DFT results

gaseous MoO, name: molybdenum monoxide by PBE0-D3(BJ)//ωB97X-D3(BJ) (remark: not checked against measurements) -> vertical IE 7.73 eV, vertical electron affinity 0.91 eV